With rev-vdW-DF2, we obtain for outward N diffusion at Ti5Si3(0001) (Si/Ti termination) (the most weakly bound atom of an adsorbed layer of 10.4 N atoms/nm² (5 per cell), with the others left on the surface, from its most stable site up to 2.15 Å deep to that on the surface) (remark: not checked against measurements; metastable, as a structure with one of the layer's atoms under the surface lies lower; the highest saddle may be that of a move along the surface; rough, as the saddle is mainly a motion of other atoms) a ZPE correction to Ea of -0.01 eV and a preexponential factor A at 300 °C of 7.1e+12 s⁻¹. With rev-vdW-DF2, we obtain for hydrogen ingress at the (100) face of molybdenum (1.3 H atoms/nm², from its most stable site on the surface to that up to 2.15 Å deep) (remark: this method missed its lab check; rough, as the saddle is mainly a motion of other atoms) a ZPE correction to Ea of -0.02 eV and a preexponential factor A at 300 °C of 7.6e+12 s⁻¹.